A Ti substitutional on Al in AlN (aluminum nitride) (charge 0, spin 1/2, about Cs symmetry, nucleus: Al with 4 N at 1.88 to 1.90 Å, 3.03 Å from the atom with the most spin, mean of 2 alike) was studied in PBEsol on HSE06 geometries (remark: the isotropic part lacks core polarization), where its isotropic ²⁷Al hyperfine coupling a equals 21.7 MHz and its axial ²⁷Al hyperfine coupling b (A∥ = a + 2b) equals 0.66 MHz.